| compound | space group | case | method | remark | surface energy [J/m²] |
|---|---|---|---|---|---|
| Li2O | Fm-3m | (111) surface, 10.6 Å film | PBE+D3(BJ) | - | 1.04 |
| YSn₃ (1 1 1) | Pm3̄m | 5.3 Å film | PBEsol | doubtful: it includes the strain energy of another functional's geometry | 0.54 |